Simulation summary

1. In-site-doped InAs (F-43m) with 2.8×10²⁰ C atoms per cm³ (1.56% of that sublattice), periodic array of neutral dopants, at the undoped r2SCAN+rVV10 lattice, no spin-orbit coupling: LAK on r²SCAN geometries (remark: not checked against measurements; its carriers are neither clearly free nor bound; the conduction band edge is ill-defined) shift on doping of the lowest level into which the conduction band edge splits -0.358 eV, spectral weight of the lowest level into which the conduction band edge splits 59 %, shift on doping of the second-lowest level into which the conduction band edge splits 0.425 eV, spectral weight of the second-lowest level into which the conduction band edge splits 38 %
2. SiGe (F-43m) with 6.25% of the Si atoms replaced by N (1.5×10²¹ cm⁻³), ordered alloy, periodic array of neutral dopants, at the undoped r2SCAN lattice, no spin-orbit coupling: LAK on r²SCAN geometries (remark: not checked against measurements; the conduction band edge is ill-defined) shift on doping of the lowest level into which the conduction band edge splits (minority spin) -0.413 eV, spectral weight of the lowest level into which the conduction band edge splits (minority spin) 21 %, shift on doping of the second-lowest level into which the conduction band edge splits (minority spin) 0.141 eV, spectral weight of the second-lowest level into which the conduction band edge splits (minority spin) 73 %
3. Ge-site-doped SiGe (F-43m) with 7.3×10²⁰ Bi atoms per cm³ (3.12% of that sublattice), ordered alloy, periodic array of neutral dopants, at the undoped r2SCAN lattice, no spin-orbit coupling: TASK on r²SCAN geometries (remark: not checked against measurements) shift on doping of the lowest level into which the conduction band edge splits -0.119 eV, spectral weight of the lowest level into which the conduction band edge splits 84 %, shift on doping of the second-lowest level into which the conduction band edge splits 0.042 eV, spectral weight of the second-lowest level into which the conduction band edge splits 8 %
4. InGaZnO4 (R3m) with Sb on 11.1% of the In sites (1.4×10²¹ cm⁻³), crystal with Ga and Zn in separate layers, periodic array of neutral dopants, at the undoped r2SCAN lattice, no spin-orbit coupling: TASK on r²SCAN geometries (remark: not checked against measurements; the conduction band edge is ill-defined) shift on doping of the lowest level into which the conduction band edge splits -1.222 eV, spectral weight of the lowest level into which the conduction band edge splits 39 %, shift on doping of the second-lowest level into which the conduction band edge splits 0.574 eV, spectral weight of the second-lowest level into which the conduction band edge splits 60 %
5. 1.56 at.% Si-substituted Ge (Fd-3m, impurity density 6.8×10²⁰ cm⁻³), periodic array of neutral dopants, at the undoped r2SCAN lattice, no spin-orbit coupling, conduction band edge taken at L: LAK on r²SCAN geometries (remark: not checked against measurements) shift on doping of the lowest level into which the conduction band edge splits -0.004 eV, spectral weight of the lowest level into which the conduction band edge splits 91 %, shift on doping of the second-lowest level into which the conduction band edge splits 0.070 eV, spectral weight of the second-lowest level into which the conduction band edge splits 9 %
6. 3C-SiC:Bi (F-43m, [Bi] = 1.5×10²¹ cm⁻³, 3.12% of C sites), periodic array of neutral dopants, at the undoped r2SCAN lattice, no spin-orbit coupling: LAK on r²SCAN geometries (remark: not checked against measurements) shift on doping of the lowest level into which the conduction band edge splits -0.821 eV, spectral weight of the lowest level into which the conduction band edge splits 31 %, shift on doping of the second-lowest level into which the conduction band edge splits 0.107 eV, spectral weight of the second-lowest level into which the conduction band edge splits 65 %
7. Si-site-doped SiGe (F-43m) with 7.3×10²⁰ Pb atoms per cm³ (3.12% of that sublattice), ordered alloy, periodic array of neutral dopants, at the undoped r2SCAN lattice, no spin-orbit coupling: TASK on r²SCAN geometries (remark: not checked against measurements) shift on doping of the lowest level into which the conduction band edge splits -0.015 eV, spectral weight of the lowest level into which the conduction band edge splits 88 %, shift on doping of the second-lowest level into which the conduction band edge splits 0.127 eV, spectral weight of the second-lowest level into which the conduction band edge splits 10 %
8. Ge (Fd-3m) with C on 0.463% of the Ge sites (2.0×10²⁰ cm⁻³), periodic array of neutral dopants, at the undoped r2SCAN lattice, no spin-orbit coupling, conduction band edge taken at L: LAK on r²SCAN geometries (remark: not checked against measurements) shift on doping of the lowest level into which the conduction band edge splits -0.131 eV, spectral weight of the lowest level into which the conduction band edge splits 22 %, shift on doping of the second-lowest level into which the conduction band edge splits -0.008 eV, spectral weight of the second-lowest level into which the conduction band edge splits 74 %